Simulation summary

| Crystal | Space group | System | Theory | Remark | Result |
|---|---|---|---|---|---|
| RbAgHfTe3 | P21/m | (010) surface, 8.3 Å film | DFT-PBE | doubtful: it includes the strain energy of another functional's geometry | surface energy per unit area 0.21 J m-2 |
| GaAl6P7 | Cm | neutral Al vacancy (site 5 of 6), 42-atom cell, from the pure elements | DFT-PBEsol | doubtful | E_form 5.05 eV |